crystal & symmetry & system & theory & result \\
\hline
PrKO$_{2}$ & #166 & p-type transport & r2SCAN + spin-orbit coupling & S at carrier concentration 1e+18 cm⁻³ and T = 600 K 880 uV/K; S at carrier concentration 1e+19 cm⁻³ and T = 600 K 682 uV/K; S at carrier concentration 1e+20 cm⁻³ and T = 600 K 484 uV/K; S at carrier concentration 1e+21 cm⁻³ and T = 600 K 289 uV/K \\
Cr(BF4)F & C2/c & - & r2SCAN+U & gravimetric heat capacity at constant volume (298 K) 0.797 kJ/(kg K) \\
InYSeS & #187 & electrons in the conduction band & HSE06 + spin-orbit coupling & maximum PF/τ at room temperature 13 ×10¹⁰ W/(m K² s); maximum PF/τ at 600 K 28 ×10¹⁰ W/(m K² s); maximum PF/τ at 900 K 43 ×10¹⁰ W/(m K² s) \\
AlZnON & #26 & 300 K & r²SCAN & third-order force as a percentage of the second-order force for classical thermal displacements 16; Γ$_{4ph}$ as a percentage of Γ$_{total}$ for heat-carrying phonons 9; coherences' conductivity κ$_{C}$ as a percentage of total lattice thermal conductivity 1 \\